Compound & Case & Theory & Remark & Result \\
\hline
amorphous InGaZnO4 cooled from the melt at 3 K/ps & O atom (bonded to 2 In and 2 Ga; 1.99 Å from the defect) at an O vacancy holding two H (charge +2; as one H on metal and a hydroxyl; the missing O was bonded to 3 Ga; nearest metals Ga at 1.6 Å, Ga at 2.1 Å, Ga at 2.7 Å, Ga at 2.9 Å and In at 3.4 Å) & LAK on r2SCAN geometries & such values missed their lab check; a learned potential made the glass; includes a lasting rearrangement of the glass & nuclear quadrupole coupling constant C_Q of ¹⁷O -1.96 MHz \\
a single Si adatom on Al(111) & - & DFT (PBEsol) & the same calculation in r2SCAN+rVV10 missed its lab check on barriers & lowest hopping diffusion barrier 0.030 eV \\
otherwise H-covered Si(110) & band of the twist of SiH2 bonded to Cl and Si (one mode per cell) at the reacting site before the step SiH2Cl* → SiH* + HCl(g) (at two bonded surface atoms (Si-SiH2Cl and Si-H)), 1.3 nm² cell & r2SCAN+rVV10 & - & harmonic frequency 698 1/cm; harmonic wavenumber after deuteration (H → D) 505 1/cm \\
loss of one H atom from adsorbed HCO to the Mo(321) surface, leaving CO* and H* & - & rev-vdW-DF2 & not checked against measurements & surface reaction energy ΔE, each adsorbate in its own cell -0.43 eV \\
porous OSG (SiCOH) network of composition Si27C18O45H54 with three Si atoms for every two methyl groups & reaction Si-O + HCl → Si-Cl + H-O of one molecule with one Si-O bond, attack at the Si of one SiO3C1 unit, 1.62 Å bond taken as typical, leaving O shared by 2 Si with a bridging angle of 141° & PBE0-D3(BJ) on r2SCAN+rVV10 geometries & the same calculation in r2SCAN+rVV10 missed its lab check on reaction energies; the glass is a bond-switching model & reaction energy ΔE referenced to the isolated molecule and the bare glass, negative if favorable 0.34 eV \\
reaction NH* → H* + N* on Al/Ni-terminated NiAl(110) precovered with 10.7 O per nm² & slab cell with a surface area of 0.94 nm² & optB88-vdW//rev-vdW-DF2 & the same calculation in rev-vdW-DF2 missed its lab check on clean surfaces' barriers; the surface itself rearranges; the layer rearranges into a higher form than its reference, and a lower one may exist & activation energy from the adsorbed reactant 1.26 eV \\
gas-phase ion-pair formation e⁻ + AlHEt → AlEt⁺ + H⁻ + e⁻ & - & PBE0-D3(BJ)//ωB97X-D3(BJ) & not checked against measurements & 0 K thermochemical threshold energy 8.80 eV \\
isolated Pd⁰–Ag⁰ atom pair & lowest state found, E(AB) − E(A) − E(B) & scalar-relativistic ωB97M-V & not checked against measurements & interatomic potential energy U(r) at r = 0.35 Å 8489.5 eV; interatomic potential energy U(r) at r = 0.4 Å 5824.4 eV; interatomic potential energy U(r) at r = 0.45 Å 4174.3 eV; interatomic potential energy U(r) at r = 0.5 Å 3092.2 eV; interatomic potential energy U(r) at r = 0.6 Å 1764.5 eV; interatomic potential energy U(r) at r = 0.7 Å 1008.8 eV \\
hydrogen interstitial (H_i) in amorphous In-Zn oxide with In:Zn = 5:1 & 28 sampled electron trap sites, E_F at the CBM & DD-PBE0 & a learned potential made the glass & percentage of sites favoring the +1 charge state energetically 100 % \\
the reaction AlHI2* → AlI2* + H* on Cu(111) & - & harmonic transition-state theory on r2SCAN+rVV10//rev-vdW-DF2 & the same calculation in rev-vdW-DF2 missed its lab check on barriers & 200 °C forward rate constant, log10(k/s⁻¹) 10.0; 300 °C forward rate constant, log10(k/s⁻¹) 10.5; 400 °C forward rate constant, log10(k/s⁻¹) 10.9; 300 °C reverse rate constant per site at unit coverages, log10(k/s⁻¹) 11.9; log10 γ at 300 °C, γ = reaction probability per gas-surface collision 0.0 \\
fluorinated wurtzite ZnO(0001), with 5.6 bridging F per nm² & etch step *ZnF2 + *O + HF(g) + H2O(g) → *ZnF2-F + *O-H + H2O(g) (HF splitting its H-F bond over ZnF2 and O, with H2O as the proton's relay), 1.08 nm² slab cell & rev-vdW-DF2//r2SCAN+rVV10 & not checked against measurements; a higher saddle may lie on the way; the barrier may be largely the molecule's release from another site; the polar slab has an unscreened field & activation energy from the adsorbed state 1.25 eV; energy of the transition state relative to the isolated reactants -0.65 eV \\
OH/NH-covered β-Si3N4(0001), with 6.0 OH nm⁻² and 6.0 NH nm⁻² & reaction O-H* + Mo(cht)(CO)3 → O-Mo(CO)3(cht·H)* (Mo(cht)(CO)3 = tricarbonyl(cycloheptatriene)molybdenum), surface cell area 1.50 nm², p = 10 Pa & transition-state theory on HSE06-D3(BJ)//r2SCAN+rVV10 & r2SCAN+rVV10 missed its lab check on sticking probabilities; the product can fall back, so it assumes a further step that takes 1 s; the slab has a lower form; with estimated vibrations & log10(r_net / s⁻¹) per site at 150 °C, competing reactions neglected -9.3; log10(r_net / s⁻¹) per site at 250 °C, competing reactions neglected -10.4; log10(r_net / s⁻¹) per site at 350 °C, competing reactions neglected -11.2; log10(r_net / s⁻¹) per site at 450 °C, competing reactions neglected -11.8 \\
bare Si(100), with buckled dimers (p(2×2)) versus methylated amorphous SiO2 (a model of SiOCH), with 2.8 Si-CH3 and 1.4 OH per nm² & initial uptake of Ge2H6 with no inhibitor, p_precursor = 10 Pa & transition-state theory on HSE06-D3(BJ)//r2SCAN+rVV10 (no better than guessing on published processes) & r2SCAN+rVV10 missed its lab check on sticking probabilities; first steps on ideal surfaces, not a film's selectivity; one patch of a glass that a learned potential made; the slab may have a lower form; this approach missed its lab check on selectivity & log10 of the ratio of the uptake rate on bare Si to that on SiOCH at 400 °C 14.6; log10 of the ratio of the uptake rate on bare Si to that on SiOCH at 500 °C 13.1; log10 of the ratio of the uptake rate on bare Si to that on SiOCH at 600 °C 11.1 \\
wz-AlN:Ca,Zr with 12.5% Ca and 12.5% Zr as percentages of all cation sites & fully relaxed, single Al36Ca6Zr6N48 SQS, single domain & DFT-LDA & not checked against measurements & e33 2.26 C m⁻²; e31 -0.75 C m⁻²; e15 -0.33 C m⁻²; substrate-clamped piezoelectric coefficient (e31,f) -1.99 C m⁻² \\
α-Ga2O3 & Sb(Ga) & HSE06 hybrid DFT & a further charge may be stable & maximum stable charge state 2 e; lowest stable net charge 0.00 e \\
one Mo atom adsorbed on the Co(0001) slab with an applied equibiaxial tensile strain of 3% & - & transition-state theory on RPBE & not checked against measurements; functionals disagree on its spin & per-path rate constant for hopping in the lowest-barrier direction at 25 °C 1.4e+07 s⁻¹; per-path rate constant for hopping in the lowest-barrier direction at 100 °C 1.7e+08 s⁻¹; per-path rate constant for hopping in the lowest-barrier direction at 250 °C 2.9e+09 s⁻¹; per-path rate constant for hopping in the lowest-barrier direction at 400 °C 1.4e+10 s⁻¹ \\